Simulation summary

rigid-ion Morse (force field) run on monoclinic ZrGe2SiO8 in Pm (remark: doubtful: the cell and its end members may not have kept one structure) finished: enthalpy of mixing ΔH_mix from the P2/m end members Ge3SiO8 and Zr3SiO8 = 38.63 meV/atom